crystal  method  result
triclinic CaGe2O5(100)/trigonal ZrS2(0001) stack  r²SCAN+rVV10 with HSE06 band edges  valence band offset (CaGe2O5 relative to ZrS2) -2.38 eV; conduction band offset (CaGe2O5 relative to ZrS2) 0.62 eV
P41212 TeO2(110) on C2/c Ta2O5(111)  r²SCAN+rVV10 with HSE06 band edges  valence band offset (TeO2 relative to Ta2O5) 0.48 eV; conduction band offset (TeO2 relative to Ta2O5) -0.08 eV
β-BiF3(010)/cubic SiC2N4(100) stack  r²SCAN+rVV10 with HSE06 band edges  valence band offset (BiF3 relative to SiC2N4) -2.12 eV
P63mc MgTe(10-10) on Pca21 HfO2(100)  r²SCAN+rVV10 with HSE06 band edges  valence band offset (MgTe relative to HfO2) 3.33 eV; conduction band offset (MgTe relative to HfO2) 0.40 eV
rhombohedral InGaZnO4(11-20)/rhombohedral TlBiS2(01-12) stack  r²SCAN+rVV10 with HSE06 band edges  valence band offset (InGaZnO4 relative to TlBiS2) -1.94 eV
P63/mmc InGaO3(0001) on Cm ScAl3N4(010) [wurtzite (11-20)]  r²SCAN+rVV10 with HSE06 band edges  valence band offset (InGaO3 relative to ScAl3N4) -1.75 eV; conduction band offset (InGaO3 relative to ScAl3N4) -3.49 eV
monoclinic ScAl3N4(010) [wurtzite (11-20)]/cubic HfO2(110) stack  r²SCAN+rVV10 with HSE06 band edges  valence band offset (ScAl3N4 relative to HfO2) 1.20 eV; conduction band offset (ScAl3N4 relative to HfO2) 0.80 eV
rhombohedral CaSnF6(01-12)/SiC(111)B [F-43m] stack  r²SCAN+rVV10 with HSE06 band edges  valence band offset (CaSnF6 relative to SiC) -3.68 eV; conduction band offset (CaSnF6 relative to SiC) 2.06 eV